DFT results

gas-phase DI channel e⁻ + PtOCl2 → 2e⁻ + PtCl2⁺ + O | CCSD(T)//ωB97X-D3(BJ) (remark: not checked against measurements; a ground state's spin is unsure) | thermochemical threshold energy at 0 K 13.11 eV
hcp Ru (P63/mmc), Ge migration by the vacancy mechanism, path: the lowest for long-range travel, on Ru's site, paired with a vacancy of Ru | r²SCAN (remark: a rival form or path lies close; the same calculation in PBEsol missed its lab check) | lowest principal value of the saddle's elastic dipole less the ground state's orientation average (positive if it expands the crystal) -0.9 eV | middle principal value of the saddle's elastic dipole less the ground state's orientation average (positive if it expands the crystal) 2.7 eV | highest principal value of the saddle's elastic dipole less the ground state's orientation average (positive if it expands the crystal) 12.0 eV
gas-phase dissociative ionization e⁻ + AlMe3(OMe2) → AlMe2(OMe2)⁺ + CH3 + 2 e⁻ | CCSD(T)//ωB97X-D3(BJ) (remark: not checked against measurements) | thermochemical threshold energy at 0 K 8.36 eV
F_O in low-density a-InGaZnO4 (4.75 g/cm³), site mean, EF set to the CBM, μ values = ½E(F2) and ½E(O2) | DD-PBE0 (remark: a learned potential made the glass; not checked against measurements) | formation energy (charge +1) -0.01 eV
the aqueous conversion of [MoO2F2(OH)2]³⁻ (distorted octahedral, doublet) to [MoO3F2]³⁻ (trigonal bipyramidal, doublet), balanced by liquid water | r²SCAN-D4/SMD//B3LYP-D4 with no outer waters (remark: not checked against measurements) | standard Gibbs energy change at 25 °C 24.7 kJ/mol
2H-WSe2 (#194), fluorine substituting for selenium | HSE06 (remark: this method missed its lab check) | transition level above valence band (+1/0) 0.72 eV | transition level below conduction band (+1/0) 0.79 eV
Si(100)-2×1 with the dangling bond of every dimer atom saturated by one F, etch step (*Si)2(*SiF)CF + F2(g) → (*Si)2CF2 + *SiF2 (F2 breaking the C-Si dimer bond; C in place of the reacting Si atom), 1.18 nm² surface cell | r²SCAN+rVV10 (remark: not checked against measurements) | reaction energy (from the separated reactants to the product) -7.18 eV
third transition state in the aqueous cleavage of the Si-N bond of Si(OH)3-NHSiH3 (a cluster model of silicon nitride) by water (helped by acetic acid), 3 further explicit waters, etchant at 1 mol/L, associative path; at this point: Si-N breaks | B3LYP-D4/C-PCM | Si-N distance (bond to the leaving group) 2.364 Å | magnitude of the imaginary frequency 175 cm-1
first intermediate in the aqueous cleavage of the Si-Ge bond of SiH2(OH)-GeH3 (a cluster model of SiGe) by F⁻, 3 further explicit waters, etchant at 1 mol/L, associative path; at this point: adduct | ωB97M-V/SMD//B3LYP-D4 | Si-Ge Wiberg bond order (bond to the leaving group) 0.92 | intrinsic atomic orbital charge on the central Si 0.96 e | intrinsic atomic orbital charge on the leaving Ge 0.12 e | Si-F Wiberg bond order (new bond) 0.35
amorphous HfO2 surface bearing 6.7 OH groups per nm², (cyclopentadienyl)tris(dimethylamido)hafnium adsorbed on a full inhibitor layer of butanethiol (bound by BuSH + OH* → C4H9S* + H2O; 3.3 per nm²), 1.19 nm² supercell | HSE06-D3(BJ)//r²SCAN+rVV10 (remark: not checked against measurements; one patch of a glass that a learned potential made) | molecular adsorption energy (negative if bound) -0.88 eV
gaseous CoCp(NH3)⁺, quartet, cation of: ammine(cyclopentadienyl)cobalt | ωB97M-V//ωB97X-D3(BJ) (remark: the doublet is spin-contaminated, so the true gap may differ much) | electronic energy of the doublet relative to the quartet 0.52 eV
4H-SiC (P63mc), In on Si's site, 4H polytype, hexagonal (h) Si site, charge -1, no free-carrier scattering, 1e20 defects/cm³ | PBEsol (partly with r²SCAN force constants) + T-matrix and Boltzmann transport (remark: the same calculation in r2SCAN missed its lab check on dopants that give free carriers; from a small supercell, whose images affect the defect strongly) | mean phonon-defect scattering rate from the mass change alone (2 THz) 1.0 ns⁻¹ | mean phonon-defect scattering rate from the mass change alone (3 THz) 8.3 ns⁻¹ | mean phonon-defect scattering rate from the mass change alone (4 THz) 63 ns⁻¹ | mean phonon-defect scattering rate from the mass change alone (6 THz) 260 ns⁻¹ | mean phonon-defect scattering rate from the mass change alone (8 THz) 71 ns⁻¹ | mean phonon-defect scattering rate from the mass change alone (12 THz) 62 ns⁻¹